Simulation summary

| formula | space group | case | functional | remark | maximum zone-center phonon frequency (no LO-TO splitting) [1/cm] |
|---|---|---|---|---|---|
| trigonal Al2NP | P3m1, no. 156 | biaxial ε_∥ = -0.5%, (0001) plane | PBEsol | without LO-TO splitting | 645 |